| compound | space group | case | functional | result |
|---|---|---|---|---|
| Rb₂Mg₂SbAs | P4mm, #99 | gap: HSE06, wavelength: 589, thickness: 500 | an independent-particle absorption spectrum (r2SCAN, shifted to HSE06's gap) | calculated absorption onset offset E_onset − E_g 0.13 eV; refractive index at 589 nm 3.04; birefringence Δn at 589 nm 0.015 |
| La₃CSb | Pnma, #62 | (011) surface | r2SCAN | surface energy per unit area 0.78 J/m2 |
| KNi₄As₂ | R3̄m, #166 | - | r2SCAN | density 6.11 g cm⁻³; energy above the convex hull of competing phases 27 meV/atom; cohesive energy 3.91 eV per atom; DOS at the Fermi level 0.87 per eV per atom |
| Au2SiO3 | C2/c | - | an optimally tuned hybrid (PBE-based, with a spin-orbit correction) | calculated difference between the minimum direct gap and the fundamental gap with the optimally tuned hybrid functional 0.03 eV |